Zr-doped rutile TiO<sub>2</sub> (1 Zr replacing Ti in 8 formula units) ((001) film at +2% biaxial strain, space group C2, the ideal rutile cell's axes a ≤ b, single domain at 0 K and fixed strain) was studied in r2SCAN+rVV10 with PBEsol's Born charges and ε∞ (remark: this method missed its lab check; functionals disagree on how polar it is; the cell is polar, so this may be a frozen ferroelectric's response; undoped rutile TiO2 comes out much too soft), where its smallest eigenvalue of the static dielectric tensor equals 158, its middle eigenvalue of the static dielectric tensor equals 184 and its largest principal component of the total (electronic + ionic) static dielectric tensor equals 700.
Within RPBE on rescaled r2SCAN geometries, a free-standing (110) nanofilm (thickness 1.21 nm) of nickel monoaluminide (#221) (slab of 6 atomic layers, ordered H adlayer (8.6 atoms/nm²) on the top surface) (remark: not checked against measurements) is found to have an adsorption energy per H atom relative to ½ H<sub>2</sub> (negative = bound, no ZPE) of -0.16 eV.
Within optB88-vdW//rev-vdW-DF2, the reaction hfac* + NH3* → Hhfac* + NH2* on Rh(111) (Hhfac: hexafluoroacetylacetone (enol), hfac: hexafluoroacetylacetonate) (remark: not checked against measurements) is found to have a Δ<sub>r</sub>E for separately adsorbed species of 0.24 eV.
CH<sub>2</sub>C(O)CHO* + O* -> CH<sub>2</sub>C(O)CO* + OH* on Cu (111) was studied in harmonic transition-state theory on RPBE//rev-vdW-DF2, where its log10 of the forward reaction rate per site in s⁻¹ at unit coverages and 200 °C equals 1.9, its log10 of the forward reaction rate per site in s⁻¹ at unit coverages and 300 °C equals 4.0, its log10 of the forward reaction rate per site in s⁻¹ at unit coverages and 400 °C equals 5.4 and its log10 of the reverse rate constant in s⁻¹ at 300 °C, per site at unit coverages equals 3.4.